orthorhombic lanthanum scandate in Pnma by r2SCAN meta-GGA -> formation energy -3.8 eV per atom
Cu: the Cu(100) surface with 2 Cu and 1 Si added, structure 0d7b65 by PBEsol -> energy from the start -0.32 eV